First-principles data

We ran harmonic transition-state theory on rev-vdW-DF2 on the reaction Al(N(CH3)2)2(acac)* → Al(N(CH3)2)(acac)* + N(CH3)2* on Al/Co-terminated CoAl(110) (acac: acetylacetonate) (remark: this method missed its lab check on barriers; the program warned about an electronic state) and found that its log10 of the forward rate constant in s⁻¹ at 200 °C is 4.3, its log10 of the forward rate constant in s⁻¹ at 300 °C is 6.0, its log10 of the forward rate constant in s⁻¹ at 400 °C is 7.2, its log10 of the backward rate constant in site⁻¹ s⁻¹ at 300 °C and unit coverages is 2.5 and its log10 γ at 300 °C, γ = reaction probability per gas-surface collision is 0.0. We ran HSE06-D3(BJ)//r2SCAN+rVV10 on the reaction Hf(hfac)* + Hhfac(g) → Hf(hfac)2* + H* (on O) at a top Hf atom (originally bonded to 6 O) on uncovered monoclinic HfO2 (-111) (1.31 nm² surface cell) (remark: not checked against measurements; a state may be metastable) and found that its ligand uptake energy (negative = exothermic) is -2.28 eV. We ran ωB97M(2)//PBE0-D3(BJ) on the gas-phase reaction Ta(NtBu)(NEt2)3 + NH3 → Ta(NtBu)(NH2)(NEt2)2 + HNEt2 (remark: not checked against measurements) and found that its ΔH_298K for the reaction is 10.2 kJ mol⁻¹. We ran r2SCAN-D4//ωB97X-D3(BJ) on the W(CO)4⁻ + N2 channel of dissociative attachment to W(CO)4(N2) in the gas phase (remark: not checked against measurements) and found that its thermodynamic threshold (T = 0 K) is -0.98 eV. When CsCl-type CuSc is calculated with r2SCAN (remark: not checked against measurements), the squared Drude plasma energy is 30.7 eV². When ZrO2:Ga (Pca2₁, 6.25% cation-site substitution, 1.56% of O sites vacant for charge balance) (one Zr30Ga2O63 quasi-random supercell as a single-domain (001) film, equibiaxial strain of -2%, Voigt axes set with 1 on the long axis and 3 on the polarization vector counted from the fluorite structure) is calculated with r2SCAN (remark: not checked against measurements), the e31 is -0.32 C/m2, the e32 is -1.99 C/m2, the e15 is 0.02 C/m2 and the e24 is 1.08 C/m2. When the H interstitial next to Sr substituting for Hf in monoclinic HfO2 (total magnetization (μB): 1 for q = +2, 0 for q = +1, metastable minimum for q = +1) is calculated with HISS (remark: the host also self-traps holes; from an extrapolated curve; such barriers missed their lab check, and real ones can be far lower), the classical h⁺ capture barrier (CCD curve crossing, q_initial = +1) is 0.05 eV and the Marcus activation energy for hole capture by the defect in charge state +1 is 0.05 eV. We ran r2SCAN on zincblende ZnO with 4.17% Mg cation substitution (fully relaxed, single Zn46Mg2O48 SQS) (remark: not checked against measurements) and found that its energy difference from the wurtzite phase, E − E_wurtzite is 19.0 meV per formula unit.